Simulation summary

| formula | symmetry | system | measured | functional | result |
|---|---|---|---|---|---|
| orthorhombic MgHg2S3 | Imm2 | - | - | AMSET without the carriers' screening of phonons (r²SCAN's bands fitted to HSE06's, with spin-orbit coupling) | share of polar phonons in the pure crystal's scattering of electrons at 900 K 96 %; ratio of the best axis's peak power factor with electrons at 900 K by AMSET to the worst axis's at that doping 1.1; peak power factor with electrons at 900 K by AMSET along the best axis 3.5 μW/(cm K²); conductivity with 10¹⁹ electrons per cm³ at 900 K by AMSET 55 S/cm; mobility with 10¹⁹ electrons per cm³ at 900 K by AMSET 34 cm²/(V s) |
| hexagonal TaN | P-62m | - | density = 14.36 g/cm³ (hexagonal, theoretical (X-ray) density), cohesive energy = 7.8 eV per atom (hexagonal, atomization enthalpy at 298 K, thermochemical cycle) | DFT (r2SCAN) | density 14.25 g/cm³; energy above competing phases -108 meV/atom; cohesive energy 7.73 eV/atom; states at Fermi level 0.08 per eV per atom |
| orthorhombic CaNb2O4 | Pbcm | - | - | DFT (r2SCAN) | formation energy -2.91 eV/atom |
| NiAs-type RhTe | - | - | - | vdW-DF-cx | density 9.71 g/cm³; energy above competing phases 48 meV/atom; states at Fermi level 0.59 per eV per atom |
| monoclinic Ti5N2 | C2/c | - | - | DFT (r2SCAN) | redness a* less yellowness b* -3.0 |
| ZnIn6SiAs2Se9 | P3m1 | - | - | r²SCAN, of the electrons alone, at long wavelengths | birefringence 0.038; refractive index 2.555 |
| cubic Sr6Mg23Bi | Fm-3m | (311) surface plane | - | DFT (r2SCAN) | surface energy 0.70 J/m2 |
| ZnSi3ON4 | Cc | temperature: 300, grain: 20 | - | Boltzmann equation in r²SCAN | mean lattice thermal conductivity at 300 K by the Boltzmann equation in r2SCAN 18.97 W/(m K); lattice thermal conductivity in its worst direction at 300 K by the Boltzmann equation in r2SCAN 16.14 W/(m K); ratio of the best direction's lattice thermal conductivity to the worst's at 300 K by the Boltzmann equation in r2SCAN 1.46; mean width of the phonons, as a share of their frequency, at 300 K by the Boltzmann equation in r2SCAN 1.32 %; share of the lattice thermal conductivity that is tunnelling between modes at 300 K by the Boltzmann equation in r2SCAN 1.13 %; mean lattice thermal conductivity in r2SCAN at 300 K in grains of 20 nm 5.3 W/(m K) |